reaction Mo(N(CH3)2)4* → Mo(N(CH3)2)3* + N(CH3)2* on Si-terminated tetragonal MoSi2(112) precovered with 15.7 Si per nm², 1.65 nm² cell
functional: optB88-vdW//rev-vdW-DF2
remark: the same calculation in rev-vdW-DF2 missed its lab check on clean surfaces' barriers; the barrier may be too high, as the path starts above the reactants' lowest state; the search may have missed a lower arrangement of the layer; the layer is metastable
E_TS relative to the gas-phase reactant: -2.30 eV

CH3 on Ru(0001), 1.02 nm² cell
functional: r²SCAN+rVV10//rev-vdW-DF2
remark: at best metastable in rev-vdW-DF2; a forced packing, past saturation
ΔE_ads per adsorbate (mean, 12.8 nm^-2, negative = exothermic): -1.26 eV

protonolysis reaction RhCl3(g) + HCOOH(g) → Rh(HCOO)Cl2(g) + HCl(g)
functional: transition-state theory with Eckart tunneling on PBE0-D3(BJ)//ωB97X-D3(BJ)
remark: the same calculation in ωB97M-V missed its lab check on rates; a ground state's spin is unsure; needs a change of spin, so may be far slower; overstated, as the saddle lies below the reactants
log₁₀ k_∞ at 100 °C (singlet PES, k_∞ in cm³ molec⁻¹ s⁻¹): -12.7
log₁₀ k_∞ at 200 °C (singlet PES, k_∞ in cm³ molec⁻¹ s⁻¹): -13.1
log₁₀ k_∞ at 300 °C (singlet PES, k_∞ in cm³ molec⁻¹ s⁻¹): -13.3
log₁₀ k_∞ at 400 °C (singlet PES, k_∞ in cm³ molec⁻¹ s⁻¹): -13.4

M-phase (P21/c) ZrO2 (011) film with 8 layers of metal ions and vacuum on both sides, with 3 HCl taken up on each face per 38 Å² cell
functional: one-shot HSE06 on r²SCAN+rVV10 orbitals and geometries
remark: not checked against measurements; sensitive to the arrangement of H
change in ionization potential relative to the bare film (from the bulk VBM, averaged over both surfaces): 1.72 eV

gas-phase reaction WCl(NMe2)5 → WCl(NMe2)4 + NMe2
functional: a collision-limit estimate on ωB97M(2)//PBE0-D3(BJ)
remark: not checked against measurements
common logarithm of an upper bound on the high-pressure-limit rate constant in s⁻¹ at 200 °C: -2.3
common logarithm of an upper bound on the high-pressure-limit rate constant in s⁻¹ at 300 °C: 1.7
common logarithm of an upper bound on the high-pressure-limit rate constant in s⁻¹ at 400 °C: 4.6

amorphous HfO2 with 6.7 OH per nm², after replacing 6.7 OH per nm² by Br, reaction OH(surface) + 1/2 Br2(g) → Br(surface) + 1/2 O2(g) + 1/2 H2(g), 1.20 nm² cell
functional: r²SCAN+rVV10
remark: not checked against measurements; a rebuilt layer, which a real surface needn't reach; one patch of a glass that a learned potential made
coverage-averaged reaction energy, 0 → this coverage: 1.86 eV

ScZn12 (space group I4/mmm)
functional: rev-vdW-DF2
remark: not checked against measurements
E_f: -0.13 eV/atom

F-loss channel forming PtF⁻ in DEA to gaseous PtF2
functional: CCSD(T)//ωB97X-D3(BJ)
remark: not checked against measurements
E_th (thermochemical, 0 K): 2.09 eV

a-InGaZnO4:Cl_i, at a site where it rests at charge -1 as a chloride ion, with Cl bonded to In at 2.58 Å, Fermi level at the conduction band minimum, against ½Cl2
functional: HISS
remark: a learned potential made the glass; not checked against measurements; one site in one model
formation energy at charge -1: -1.71 eV

slab model of the orthorhombic Pca21 Hf0.5Zr0.5O2 (100) surface (free-standing, 6 cation layers), polar axis c, Hf and Zr in alternate planes, with 2 H2O taken up on each face per 26 Å² cell
functional: one-shot HSE06 on r²SCAN+rVV10 orbitals and geometries
remark: not checked against measurements; sensitive to the arrangement of H
change in ionization potential relative to the bare film (from the bulk VBM, averaged over both surfaces): -1.85 eV

alpha-quartz silica, substitutional iron impurity at the silicon site, charge +1, spin 3/2, about C2 symmetry, nucleus: O with 2 Si at 1.60 to 1.63 Å, 4.22 Å from the atom with the most spin, mean of 2 alike, the higher in isotropic coupling's size of 2 such
functional: HSE06 hybrid DFT
¹⁷O principal hyperfine coupling constant (smallest in magnitude): 0.01 MHz
¹⁷O principal hyperfine coupling constant (middle by magnitude): 0.28 MHz
¹⁷O principal hyperfine coupling constant (largest in magnitude): 2.00 MHz
core correction A_1c to the ¹⁷O Fermi-contact hyperfine coupling: -0.46 MHz

polar orthorhombic (Pca21) HfO2 with Ce on 3.12% of the cation sites, stress-free, one quasi-random Hf31CeO64 cell, single domain, axis 1 the long one and 3 along the polarization as counted from fluorite
functional: DFT (PBEsol)
remark: not checked against measurements
elastic constant C44: 90 GPa
elastic constant C55: 90 GPa
elastic constant C66: 130 GPa

an extra Mg atom in amorphous SiBCN with 8% H, mean over cells' lowest sites
functional: DD-PBE0 on r²SCAN geometries
remark: not checked against measurements; the glass is a bond-switching model; the guest binds to a flaw of the glass in some cells; a charge between them is left out, as it didn't stay on the guest
transition level (0/2+) above E_v: 1.19 eV

PtIn (space group C2/m), r2SCAN structure, axes b < c < a
functional: LAK + Boltzmann transport with a constant mean free path
remark: the same calculation in r2SCAN missed its lab check; so anisotropic that a polycrystal's value can lie far from the mean
295 K ordinary Hall coeff. (low field, avg. over directions, − for electrons, + for holes): 0.050 ×10⁻¹⁰ m³/C

I/NiSi(111) adlayer system with atomic I on the mixed Ni/Si termination, 1.16 nm² cell
functional: rev-vdW-DF2
remark: not checked against measurements
average formation energy per adsorbate at a coverage of 0.9 nm⁻², relative to gas-phase I2: -1.68 eV
average formation energy per adsorbate at a coverage of 1.7 nm⁻², relative to gas-phase I2: -1.69 eV
average formation energy per adsorbate at a coverage of 2.6 nm⁻², relative to gas-phase I2: -1.70 eV
average formation energy per adsorbate at a coverage of 3.5 nm⁻², relative to gas-phase I2: -1.55 eV
average formation energy per adsorbate at a coverage of 4.3 nm⁻², relative to gas-phase I2: -1.48 eV
average formation energy per adsorbate at a coverage of 5.2 nm⁻², relative to gas-phase I2: -1.41 eV

gas-phase dissociative electron attachment e⁻ + ZnH(tBu) → Zn(tBu)⁻ + H
functional: ωB97M-V//ωB97X-D3(BJ)
remark: not checked against measurements
E_th (thermochemical, 0 K): 2.33 eV

Rh(CH2CHCH2)3 adsorbed on Rh(111) precovered with 5.1 O per nm², 1.57 nm² cell
functional: rev-vdW-DF2
closest C(ads)–Rh(surf) contact: 2.19 angstrom
longest intra-adsorbate Rh-C bond length: 2.40 angstrom
r_max(C–C), adsorbate-internal bonds: 1.45 angstrom

Pt substituted at the Ta position in non-crystalline Ta50Si20N30, mean over sites
functional: r2SCAN meta-GGA
remark: a learned potential made the glass
net Bader charge of Pt: -1.19 e
Bader volume of Pt: 21.2 Å³
μ(Pt): 0.0 Bohr magnetons
shortest Pt–X distance (X = any atom): 2.25 angstrom

substitutional Ta at a site 4.4 Å below the Mo(110) surface
functional: r²SCAN+rVV10 on rescaled rev-vdW-DF2 geometries
remark: the same calculation in rev-vdW-DF2 missed its lab check on pure metals
formation energy of substitutional Ta on the Mo site (referenced to the elemental solids): -0.58 eV

a single Mo adatom on two layers of pseudomorphic Rh on Ir(111)
functional: DFT (PBEsol)
remark: the added element's arrangement is assumed
shortest distance to an Rh atom at the most stable adsorption site: 2.28 angstrom
vertical distance above the outermost atom of the clean surface, at the minimum-energy site: 1.59 angstrom
q_Bader at the most stable adsorption site: 0.71 e
Hirshfeld spin moment (absolute value) of the adsorbed atom at its global-minimum adsorption site: 0.00 Bohr magnetons
energy of the hcp hollow relative to the fcc hollow: -0.200 eV

niobium (Nb) (space group Im-3m), exchange of a solute Ge atom with a neighboring Nb vacancy, 2.86 Å jump with fractional vector 0.5, 0.5, 0.5
functional: r2SCAN meta-GGA
remark: not checked against measurements
saddle-point energy relative to the initial state: 0.74 eV

W-substituted InGaZnO4 (R3m, 25% of the Zn sublattice, 3.1×10²¹ cm⁻³), crystal with Ga and Zn in separate layers, periodic array of neutral dopants, at the undoped r2SCAN lattice, site symmetry m, no spin-orbit coupling
functional: HSE06 on r²SCAN geometries
remark: not checked against measurements; another form is close in energy, and other methods may prefer it; the valence band edge is ill-defined
mean energy of the second-lowest majority-spin W d level in the conduction band (above the valence band edge): 3.51 eV
bottom of the second-lowest majority-spin W d level in the conduction band (above the valence band edge): 3.13 eV
top of the second-lowest majority-spin W d level in the conduction band (above the valence band edge): 3.63 eV
filling of the second-lowest majority-spin W d level in the conduction band: 100 %
share on W of the second-lowest majority-spin W d level in the conduction band: 58 %

amorphous In-Ga-Zn oxide (In:Ga:Zn = 1:3:6), O atom (neighbours Zn at 1.88 Å (which has 3 O), Zn at 1.97 Å (4 O), Zn at 1.99 Å (4 O), In at 2.25 Å (6 O); 3.62 Å from the defect) at an O vacancy holding one H (charge -1; as H on metal; the missing O was bonded to 1 In and 2 Zn; nearest metals Zn at 1.8 Å, In at 2.1 Å, Zn at 2.8 Å, Zn at 2.8 Å and Zn at 3.0 Å)
functional: r²SCAN ΔSCF
remark: not checked against measurements; a learned potential made the glass; it may ionize in a larger cell; metals trap two of the electrons, and in HSE06 such forms are almost never as stable as charge +1; without the cell's charged background, about 0.2 eV higher per unit of positive charge
O 1s XPS binding energy shift vs. the mean over O atoms in the defect-free film: -0.45 eV

one extra Cu atom in phosphosilicate glass whose P:Si atomic ratio is 1:8, charge 0, mean over cells' lowest sites
functional: r2SCAN meta-GGA
remark: this method missed its lab check; the glass is a bond-switching model
shortest Cu–X distance (X = any atom): 1.86 angstrom

a single Au adatom on Au(111) under 3% of biaxial compression
functional: transition-state theory on PBEsol with r²SCAN+rVV10's prefactor
remark: not checked against measurements
jump rate per path along the easiest diffusion direction at 25 °C: 4.3e+10 s⁻¹

gas-phase DI channel e⁻ + WOCl2 → 2e⁻ + WCl2⁺ + O
functional: PBE0-D3(BJ)//ωB97X-D3(BJ)
remark: not checked against measurements; a ground state's spin is unsure
E_th (thermochemical, 0 K): 15.51 eV

Al3Sc (space group Pm-3m), randomly placed interstitial H atoms, 5.8 per 100 lattice sites, begun on the site that a learned potential chose
functional: r²SCAN on PBEsol geometries
remark: the interstitials may not be on their most stable site
density of states at the Fermi level: 0.30 states/(eV atom)

H2S on an isolated h-BN monolayer (no support), coverage 0.74 per nm², intact
functional: r²SCAN+rVV10
min. nonbonded d(S···N), S in adsorbate, N in surface: 3.27 angstrom
largest change in d(S–H) from the free to the adsorbed molecule: 0.002 angstrom

Au single atom on defective free-standing 1H-WS2 monolayer with a seven-atom vacancy (1 W + its 6 S neighbours)
functional: RPBE on r²SCAN+rVV10 geometries
remark: the same calculation in r2SCAN+rVV10 missed its lab check; the empty opening is metastable
adsorption energy at the most stable site, relative to the isolated atom (positive = bound): 5.21 eV
ΔE_min (ref. adatom on pristine sheet): -4.95 eV

amorphous indium-zinc oxide (1:3 In:Zn), In atom (with a share of the trapped electrons; neighbours O at 2.10, 2.17, 2.19 and 2.23 Å; nearest metal In at 2.88 Å; 3.65 Å from the defect) at interstitial H (charge -1; as a hydroxyl; nearest metals Zn at 2.3 Å, Zn at 2.3 Å, Zn at 2.4 Å, Zn at 2.5 Å and Zn at 2.7 Å)
functional: LAK on r²SCAN geometries
remark: such values missed their lab check, which had only other elements; a learned potential made the glass; it may ionize in a larger cell; metals trap two of the electrons, and in HSE06 such forms are almost never as stable as charge +1; includes a lasting rearrangement of the glass
nuclear quadrupole interaction constant C_Q(¹¹⁵In): 167 MHz
η (EFG): 0.79

L12 NbRu3
functional: r²SCAN + Boltzmann transport with electron-phonon scattering
remark: this method missed its lab check on Hall coefficients for a constant mean free path
ordinary Hall coefficient for ω_cτ ≪ 1 at 295 K (R_H < 0 for electrons): 2.08 ×10⁻¹⁰ m³/C
Hall mobility limited by electron-phonon scattering at T = 295 K: 16 cm2/V·s

the gas-phase ligand exchange AlF3 + AlI3 → AlF2I + AlFI2
functional: collision-limit rate theory on PBE0-D3(BJ)//ωB97X-D3(BJ)
remark: not checked against measurements; no saddle was found, and the real rate may be far lower; the pair may be trapped as a complex
decadic logarithm of an upper limit on the reaction rate constant in cm³ per molecule per second at 100 °C in the high-pressure limit: -9.7
decadic logarithm of an upper limit on the reaction rate constant in cm³ per molecule per second at 200 °C in the high-pressure limit: -9.6
decadic logarithm of an upper limit on the reaction rate constant in cm³ per molecule per second at 300 °C in the high-pressure limit: -9.5
decadic logarithm of an upper limit on the reaction rate constant in cm³ per molecule per second at 400 °C in the high-pressure limit: -9.5